First-principles data

Ti–HfSiO4 interface; DFT-r2SCAN (remark: a learned potential made the glass; this method failed a lab check: effective work function on HfO₂); effective work function (EWF): 3.92 eV
cubic HfO2(111)/Ge(111) stack; r²SCAN+rVV10; work of separation W_sep: 0.842 J m⁻²; shortest interatomic distance across the interface: 1.93 Å; interface dipole potential: -0.504 eV
P-3m1 CaMg2Sb2(0001) on Pnnm CaCl2(110); r²SCAN+rVV10 with HSE06 band edges; barrier height for holes going from the film to the substrate: 4.91 eV; barrier height for electrons going from the substrate to the film: -0.962 eV
diniobium carbide (P42/mnm); DFT-r2SCAN; computed band gap: 0.00 eV; vs experimental value: NbC0.5 (alloy, orthorhombic): band gap 0 eV (a metal, no gap)
ZrN(100)/ErAs(100) stack; r²SCAN+rVV10; work of separation W_sep: 1.21 J m⁻²; shortest interatomic distance across the interface: 2.77 Å; work function difference (film minus the substrate): -1.94 eV
monolayer phosphorene on Bi(01-12); r²SCAN+rVV10; unrelaxed work of separation W_sep: 0.393 J m⁻²; vertical distance between the monolayer and the surface: 3.33 Å; WF of the contact: 4.09 eV; change in E_vac after adding the 2D layer: 0.347 eV
Co2MnSi(211)/KLaTe2(0001) stack; r²SCAN+rVV10 (remark: this method failed a lab check: work of separation); work of separation W_sep: 0.444 J m⁻²
Cu2SiS3(010)/ErNiSb(110) junction; r²SCAN+rVV10 with HSE06 band edges (remark: 4f levels left out); barrier height for holes going from the film to the substrate: -0.838 eV; barrier height for electrons going from the substrate to the film: 1.27 eV
CaI2 on Mo0.5W0.5Te2; r²SCAN+rVV10 with HSE06 band edges; barrier height for electrons going from the bottom layer to the top layer: 1.16 eV
CdTe/CdSe0.4375Te0.5625 heterojunction (substrate: CdTe(001)); HSE06 + SOC; barrier height for electrons going from the first layer to the second layer: -0.339 eV; barrier height for holes going from the first layer to the second layer: 0.132 eV; computed band gap of the first layer: 1.27 eV; computed band gap of the second layer: 1.06 eV
Fm-3m CdF2(111) on I4/mmm Na3PaF8(112); r²SCAN+rVV10; work of separation W_sep: 0.888 J m⁻²; shortest interatomic distance across the interface: 2.23 Å; interface dipole potential: -0.443 eV
SrGe on a Si(110) substrate; r²SCAN with HSE06 band edges; Schottky barrier height for electrons: 0.539 eV; Schottky barrier height for holes: 0.580 eV
GaAs(100)/NiO(100) stack; r²SCAN+rVV10; work of separation W_sep: 1.12 J m⁻²; shortest interatomic distance across the interface: 1.95 Å; interface dipole potential: 0.789 eV
HfNI on Mo0.75W0.25S2; HSE06 with r²SCAN's spin-orbit shift; computed band gap of the bottom layer: 2.06 eV; computed band gap of the top layer: 1.37 eV
R-3 ZnSnF6(01-12) on Cmc21 Ge2ON2(100), fit 2; r²SCAN+rVV10 with HSE06 band edges; barrier height for holes going from the film to the substrate: -1.96 eV; barrier height for electrons going from the substrate to the film: -0.0900 eV
Ta(110)/NaF(001) (rock salt type) interface; r²SCAN+rVV10; interface distance d_int: 2.51 Å